DFT results

formula & system & method & remark & result \\
\hline
O(2×2)/Ru(0001) surface with hcp-site O at 1/4 ML coverage & Cl atom (bonded to Si; one of 2 alike) of intact adsorbed SiMeCl3, coverage 0.99 × 10¹⁴ cm⁻² & r2SCAN ΔSCF on r2SCAN+rVV10 geometries & not checked against measurements; at best metastable, as a reacted form is lower & initial-state part of the Cl 2p3/2 shift (relative to Cl bonded to Si in gaseous SiMeCl3, after adding the adsorbate-free surface's work function) 0.77 eV \\
bare Rh(111) & Cl atom (bonded to W) of intact adsorbed WOCl4, coverage 1.01 per nm² & r2SCAN ΔSCF on r2SCAN+rVV10 geometries & not checked against measurements; partly dissociated, with a bond stretched by over 18%; at best metastable, as a reacted form is lower & Cl 2p3/2 BE shift, initial-state part (adsorbate-free surface WF added, reference: Cl bonded to W in gas-phase WOCl$_{4}$) -0.87 eV \\